{"formula": "a free-standing (010) film of 6 cation layers cut from antipolar orthorhombic (Pbca) HfO2", "case": "indexed on a 10.0 × 5.2 × 5.0 Å cell, bare", "xc": "r2SCAN+rVV10", "remark": "not checked against measurements", "surface stress component parallel to the 5.04 Å lattice vector (positive = tensile) [N/m]": -2.30, "in-plane surface stress normal to the 5.04 Å lattice vector (positive = tensile) [N/m]": -4.56, "shear surface stress along the 5.04 Å cell edge (absolute value) [N/m]": 0.00}